Computed values

MgIn₆Sn₂ (112̄0) surface (P3̄m1), film thickness 5.2 Å by r²SCAN → workfunction 4.30 eV
UHg₂ (101̄0) surface (P6/mmm), film thickness 17.6 Å by LDA → workfunction 4.82 eV
Au2Ag (Cmcm), (100) surface, 8.2 Å film by r²SCAN → workfunction 4.65 eV
BaAg (010) surface (Pnma), film thickness 4.9 Å by LDA (remark: doubtful) → workfunction 2.71 eV
Bi₅Se₈ (001) surface (F4̄3m), film thickness 11.9 Å by LDA → workfunction 5.39 eV
Pd₂AsTe, slab cut parallel to the (112̄0) plane, film thickness ~8 Å by PBEsol → workfunction 4.83 eV
ScAuAg, slab cut parallel to the (110) plane, ~7 Å thick, outermost Ag replaced by Pd by PBEsol → workfunction 3.98 eV
Pd₂AuAgSn₄ (112̄0) surface (P3̄m1), film thickness 10.4 Å by HSE06 → workfunction 4.41 eV
Co₃Pd (111) surface (Pm3̄m), film thickness 8.3 Å by AM05 → workfunction 4.80 eV
Ca2RhZn3, (10-10) film, about 9 Å thick (on the ordered crystal's own axes), with Ba for the outermost Ca by optB88-vdW → workfunction 2.10 eV
Y₃RhNi (010) surface (P2₁/m), film thickness 3.9 Å by r2SCAN+rVV10 → workfunction 2.86 eV
TiMn₂Ga₅ (100) surface (I4/mmm), film thickness 9.5 Å by HSE06 (remark: doubtful) → workfunction 4.38 eV